Simulation summary

- La2ScZn in Imm2, #44: r²SCAN number of 3d electrons per zinc atom in filled states 9.9, mean energy of the filled zinc 3d states measured from the Fermi level -7.12 eV
- ScPd4Ga2Al in R-3m, #166: r²SCAN number of 4p electrons per gallium atom in filled states 2.3, mean energy of the filled gallium 4p states measured from the Fermi level -3.61 eV, number of 3p electrons per aluminum atom in filled states 2.1, mean energy of the filled aluminum 3p states measured from the Fermi level -4.36 eV
- La5Rh2Ag in I4/mcm, #140: r²SCAN number of 5d electrons per lanthanum atom in filled states 2.2, mean energy of the filled lanthanum 5d states measured from the Fermi level -1.77 eV, number of 4f electrons per lanthanum atom in filled states 0.2, mean energy of the filled lanthanum 4f states measured from the Fermi level -1.73 eV, number of 4d electrons per rhodium atom in filled states 8.3, mean energy of the filled rhodium 4d states measured from the Fermi level -2.67 eV
- La2RhPt4Sn3 in P-4m2, #115: r²SCAN number of 5d electrons per lanthanum atom in filled states 2.1, mean energy of the filled lanthanum 5d states measured from the Fermi level -2.93 eV, number of 4f electrons per lanthanum atom in filled states 0.2, mean energy of the filled lanthanum 4f states measured from the Fermi level -2.07 eV, number of 4d electrons per rhodium atom in filled states 8.5, mean energy of the filled rhodium 4d states measured from the Fermi level -1.82 eV
- Lu2HgO4 in C2/m, #12: r²SCAN number of 5d electrons per lutetium atom in filled states 1.2, Lu 5d-band center vs. VBM (occupied states) -2.67 eV, number of 4f electrons per lutetium atom in filled states 14, Lu 4f-band center vs. VBM (occupied states) -1.75 eV, number of 5d electrons per mercury atom in filled states 9.7, Hg 5d-band center vs. VBM (occupied states) -6.16 eV
- TaWO4 in Cmmm, #65: r2SCAN+U number of 5d electrons per tantalum atom in filled states 2.3, Ta 5d-band center vs. VBM (occupied states) -6.31 eV, number of 5d electrons per tungsten atom in filled states 3.9, W 5d-band center vs. VBM (occupied states) -2.96 eV, number of 2p electrons per oxygen atom in filled states 4.9, O 2p-band center vs. VBM (occupied states) -5.11 eV
- Ti2Ni2Ir2GaAl in P-4m2: r²SCAN number of 3d electrons per titanium atom in filled states 2.9, mean energy of the filled titanium 3d states measured from the Fermi level -2.82 eV, number of 3d electrons per nickel atom in filled states 8.8, mean energy of the filled nickel 3d states measured from the Fermi level -2.37 eV, number of 5d electrons per iridium atom in filled states 8.0, mean energy of the filled iridium 5d states measured from the Fermi level -3.64 eV
- Y2Ni3AuGa4 in P-4m2: r²SCAN number of 4d electrons per yttrium atom in filled states 2.1, mean energy of the filled yttrium 4d states measured from the Fermi level -2.48 eV, number of 3d electrons per nickel atom in filled states 8.9, mean energy of the filled nickel 3d states measured from the Fermi level -1.88 eV, number of 5d electrons per gold atom in filled states 9.5, mean energy of the filled gold 5d states measured from the Fermi level -5.45 eV
- La4IrSn in C2/c, #15: r²SCAN number of 5d electrons per lanthanum atom in filled states 2.2, mean energy of the filled lanthanum 5d states measured from the Fermi level -1.79 eV, number of 4f electrons per lanthanum atom in filled states 0.2, mean energy of the filled lanthanum 4f states measured from the Fermi level -1.70 eV, number of 5d electrons per iridium atom in filled states 7.9, mean energy of the filled iridium 5d states measured from the Fermi level -3.00 eV
- LaNiCu4 in P-6m2, #187: r²SCAN number of 5d electrons per lanthanum atom in filled states 2.5, mean energy of the filled lanthanum 5d states measured from the Fermi level -2.92 eV, number of 4f electrons per lanthanum atom in filled states 0.2, mean energy of the filled lanthanum 4f states measured from the Fermi level -2.35 eV, number of 3d electrons per nickel atom in filled states 8.9, mean energy of the filled nickel 3d states measured from the Fermi level -1.68 eV
- calomel (HgCl): r2SCAN+rVV10 number of 5d electrons per mercury atom in filled states 9.9, Hg 5d-band center vs. VBM (occupied states) -5.32 eV, number of 3p electrons per chlorine atom in filled states 5.7, Cl 3p-band center vs. VBM (occupied states) -2.20 eV
- BaHgGeSe4 in Ama2, #40: r2SCAN+rVV10 number of 5p electrons per barium atom in filled states 6.0, Ba 5p-band center vs. VBM (occupied states) -12.33 eV, number of 5d electrons per mercury atom in filled states 10, Hg 5d-band center vs. VBM (occupied states) -6.28 eV, number of 4s electrons per germanium atom in filled states 1.3, Ge 4s-band center vs. VBM (occupied states) -9.48 eV
- PtAgB in R-3m: r²SCAN number of 5d electrons per platinum atom in filled states 8.8, mean energy of the filled platinum 5d states measured from the Fermi level -4.72 eV, number of 4d electrons per silver atom in filled states 9.9, mean energy of the filled silver 4d states measured from the Fermi level -4.79 eV, number of 2p electrons per boron atom in filled states 2.4, mean energy of the filled boron 2p states measured from the Fermi level -6.14 eV
- CrP4O11 in P21/c: r2SCAN+U number of 3d electrons per chromium atom in filled states 4.3, Cr 3d-band center vs. VBM (occupied states) -1.60 eV, number of 3p electrons per phosphorus atom in filled states 0.8, P 3p-band center vs. VBM (occupied states) -8.10 eV, number of 2p electrons per oxygen atom in filled states 4.6, O 2p-band center vs. VBM (occupied states) -6.25 eV
- La2MnInSe5 in Cmc21, #36: r2SCAN+rVV10 number of 5d electrons per lanthanum atom in filled states 1.8, number of 4f electrons per lanthanum atom in filled states 0.2, mean energy of the filled lanthanum 4f states measured from the Fermi level -2.38 eV, number of 3d electrons per manganese atom in filled states 5.4, mean energy of the filled manganese 3d states measured from the Fermi level -3.42 eV, number of 5s electrons per indium atom in filled states 1.3
- La12Ru2Pt5 in C2/m: r²SCAN number of 5d electrons per platinum atom in filled states 8.9, mean energy of the filled platinum 5d states measured from the Fermi level -3.65 eV